thermal ALD of Cu on Cu(111) from Cu(hfac)2, then HI, then H2 (doses: 10 Pa for 2 s then 100 Pa for 10 s then 100 Pa for 10 s, with 5 s purges, hfac: hexafluoroacetylacetonate) was studied in a mean-field microkinetic model on rev-vdW-DF2 (worse than guessing on published processes) (remark: this model missed its lab check; the precursor already loosens a ligand as it lands; the model has no sink for the precursor's carbon, so any that stays limits growth; by-products leave only because the model's crowding weakens their binding; self-limited growth, with solid C favoured; not yet steady), where its net Cu deposition per ALD cycle at 200 °C equals 0.53 atoms/nm².